Simulation summary

β-Si<sub>3</sub>N<sub>4</sub>(0001) with surface densities of 6.0 nm⁻² for NH<sub>2</sub> and 6.0 nm⁻² for NH, band of the symmetric N-H stretch of NH2 bonded to Si (one mode per cell) at the reacting site after the step N-H* + HfCl4 → N-HfCl3* + HCl, cell area 1.5 nm² by PBEsol (remark: such values missed their lab check in r2SCAN+rVV10; the product may have lower forms) => harmonic wavenumber 3453 cm-1
α-cristobalite SiO<sub>2</sub>(101) slab bearing 4.9 single silanols (≡Si-OH) per square nanometer of surface, band of the symmetric Mo-Cl stretch of Cl bonded to Mo (one mode per cell) at the reacting site after the step O-H* + MoCl5 → O-MoCl4* + HCl, cell area 1.6 nm² by rev-vdW-DF2 (remark: such values missed their lab check in r2SCAN+rVV10; the product may have lower forms; less sure, as it couples to atoms that were held) => harmonic wavenumber 391 cm-1
(2×2)-O/Ru(0001), 0.25 ML in hcp hollow sites, band of the C-C stretch of CH bonded to two C and Pt (mixed with the bend of CH bonded to two C and Pt; the 3rd highest in wavenumber of 4 such; one mode per cell) at the reacting site after the step Pt(MeCp)Me3 → C9H15Pt* + H* (Pt(MeCp)Me3 dissociates at a C-H bond of the ring's methyl), cell area 1.0 nm² by rev-vdW-DF2 (remark: such values missed their lab check in r2SCAN+rVV10; the product may have lower forms) => harmonic wavenumber 1277 cm-1
OH-terminated amorphous InGaZnO<sub>4</sub> (6.9 OH nm⁻²), band of the O-H stretch of OH bonded to Ga and In (one mode per cell) at the reacting site before the step O-H* + O-HfCl3* → (O)2HfCl2* + HCl (earlier: HfCl4 binds at O-H and loses Cl as HCl), cell area 1.2 nm² by r²SCAN+rVV10 (remark: such values missed their lab check in r2SCAN+rVV10; one small patch, and a learned potential made the glass) => harmonic wavenumber 3784 cm-1, anharmonic wavenumber (Morse estimate) 3599 cm-1, harmonic wavenumber with D in place of H 2755 cm-1
wurtzite GaN [P6<sub>3</sub>mc], As<sub>N</sub>-Be<sub>Ga</sub>, charge +1, Cs symmetry, local vibrational mode: the 3rd highest of 7, mostly of atoms other than the defect's Be, in a phonon gap by r2SCAN (remark: its lab check passed, but had no case like this; the structure may be metastable in r2SCAN; the structure changed as it relaxed) => harmonic wavenumber 521 cm-1
bare (111)-oriented Ir, band of the antisymmetric Pt-C stretch of CH3 bonded to Pt (2 modes per cell) at the reacting site after the step Pt(MeCp)Me3 → C9H15Pt* + H* (Pt(MeCp)Me3 dissociates at a C-H bond of the ring's methyl), cell area 1.0 nm² by r²SCAN+rVV10 (remark: such values missed their lab check in r2SCAN+rVV10; the product may have lower forms) => harmonic wavenumber (intensity-weighted mean) 554 cm-1, harmonic wavenumber with D in place of H 507 cm-1
hexagonal La2O3 [P-3m1], Al on La's site next to a vacancy of La, charge -3, C1 but nearly Cs symmetry, local vibrational mode: the 2nd highest of 4 by PBEsol at r²SCAN's lattice (remark: its lab check passed, but had no case like this) => harmonic wavenumber 637 cm-1
hydroxyl-terminated α-Al<sub>2</sub>O<sub>3</sub>(0001) (15.3 μ-OH/nm²), band of the bend of OH bonded to two Al (the 2nd highest in wavenumber of 4 such; 2 modes per cell) at the reacting site after the step O-H* + MoF6 → O-MoF5* + HF, cell area 1.4 nm² by PBEsol (remark: such values missed their lab check in r2SCAN+rVV10; the product may have lower forms) => harmonic wavenumber (intensity-weighted mean) 824 cm-1